DFT results

According to SevenNet-0 (machine-learned potential), Sn at the Al position (SnAl) in In2AlAsSb2 (space group P3m1, No. 156) (1 in 4) has a substitution energy E_sub of 0.34 eV.
According to PBEsol, hexagonal WN (space group P-6m2, No. 187) has a N(E) within ~0.2 eV of EF of 0.499 states/eV per atom and an avg. Fermi velocity vF of 7.244 10⁵ m/s.
At the SevenNet-l3i5 (machine-learned potential) level, CuPt-ordered InGaP2 shows a shear modulus (VRH average) of 35.17 GPa, an E_VRH of 87.87 GPa, a C11 of 105.6 GPa, a C12 of 32.86 GPa, a C13 of 31.83 GPa and a C33 of 122.4 GPa.
At the rev-vdW-DF2 level, a sheet of Tl2O (thallium oxide) (space group R-3m, No. 166) (1 layer) shows a harmonic average of the effective mass of holes over crystal directions of 0.243 m_e.
According to r2SCAN, Ag at the Pt position (AgPt) (site 1 of 3) in Y3Pt4 intermetallic (space group R-3, No. 148) (1 in 16) has a lattice parameter a of 13.24 Å, a c-axis lattice parameter of 5.704 Å, a mean dopant-site bond length (CN = 8) of 2.925 Å and an atomic volume change ΔΩ/Ω0 of 0.499 %.
At the revPBE+D3(BJ) level, Na4Au2SbAs (space group Amm2) shows a V/N of 22.6 Å3/atom.
According to EAM (force field), Fe2CoNi intermetallic (space group P4/mmm, No. 123) has a C44 of 97.09 GPa, a VRH Poisson's ratio of 0.351, a longitudinal wave velocity of the polycrystalline aggregate of 4.915 km s⁻¹, an isotropic aggregate VS of 2.354 km s⁻¹ and an elastic-constant Debye temperature TD of 350.5 K.
According to PBE+SOC, a (001) slab of SnC (tin carbide) (space group Fm-3m, No. 225) (11.9 Å film) (remark: doubtful) has a N(E) within ~0.2 eV of EF of 0.374 states/eV per atom.
According to r2SCAN+rVV10, In4GaP2Sb3 (space group Cm, No. 8) (remark: doubtful: the gap is so narrow that the bands may be inverted) has a CBM effective mass of 0.03 m_e.
When CuSbS2 (Pnma) is measured, the electron affinity is 3.43 eV (XPS). According to HSE06, the (010) surface of chalcostibite CuSbS2 (space group Pnma) (9.6 Å film) has an electron affinity of 4.26 eV.
At the vdW-DF level, a sheet of W2S3Se (space group Pm, No. 6) (2 layers) (remark: doubtful) shows an electron affinity of 4.84 eV.
At the PBE level, a neutral Zr-on-Hf antisite (ZrHf) in HfZr3CN3 (space group R3m, No. 160) (32-atom cell) shows a N(E) within ~0.4 eV of EF of 0.286 states/eV per atom.
At the MACE-MPA-0 (machine-learned potential) level, a neutral Zn vacancy (site 1 of 4) in MgZn2O3 (space group P1) (24-atom cell, from the pure elements) shows an E_f of 4.83 eV.
In the lab, AlN (P63mc) shows an electron affinity of 1.9 eV. According to PBEsol, a (10-10) slab of wurtzite AlN (10.8 Å film) has an electron affinity of 3.04 eV.
At the PBE level, rhombohedral GeSe shows a harmonic average of the effective mass of holes over crystal directions of 0.221 m_e.
According to PBE, the (11-20) surface of Ga3AlP3As (space group R3m) (7.8 Å film) has an electron affinity of 4.08 eV.
When bulk CdS (P63mc) is measured, the band gap is 2.4 eV (bulk). According to HSE06@PBE, a (11-20) slab of wurtzite CdS (space group P63mc, No. 186) (6.3 Å film) has a theoretical energy gap of 2.86 eV.
At the PBE level, the (100) surface of BiAs (space group C2/m) (3.6 Å film) (remark: doubtful) shows a work function of 4.60 eV.
According to PBE, a (101) slab of ThCr2Si2-type BaFe2As2 (11.4 Å film) (remark: doubtful) has a mean nearest-neighbour distance of 2.510 Å, a vertical distance between the film's topmost and bottommost nuclei of 10.26 Å and a shortest interatomic distance of 2.266 Å.
At the LAK level, Al at the Ge position (AlGe) (site 2 of 2) in Pt2Ge (platinum germanide) (space group P31m, No. 157) (1 in 9) (remark: doubtful: it includes the strain energy of another functional's geometry) shows a substitution energy E_sub of -1.39 eV.
According to PBE, a (100) slab of MgCd2Zn3O6 (magnesium cadmium zinc oxide) (space group C2, No. 5) (15.2 Å film) has a theoretical energy gap of 0.86 eV.
At the PBE level, a (11-20) slab of WC-type MoC (10.2 Å film) shows a N(E) within ~0.2 eV of EF of 0.454 states/eV per atom.
At the PBEsol level, the (111) surface of α′-Ag3In (space group Pm-3m) (9.6 Å film) shows a work function of 4.52 eV.
When Mo6SnS8 (R-3) is measured, a = 9.19, c = 11.34 Å (rhombohedral, hexagonal axes). At the PBE level, Mo6SnS8 (space group R-3) shows a lattice parameter a of 9.262 Å and a c-axis lattice parameter of 11.45 Å.